Simulation summary

formula, system, theory, remark, ⁶⁷Zn quadrupolar coupling constant CQ [MHz]
zinc monoxide, "defect pair of N on the O site and Ag on the Zn site, charge 0, spin 1, about C1 symmetry, nucleus: Zn with 3 O at 1.95 to 1.98 Å and 1 N at 1.98 Å, 1.98 Å from the atom with the most spin", r2SCAN on HSE06 geometries, "the ground state is unsure; the sign means little, as η is near 1", 5.30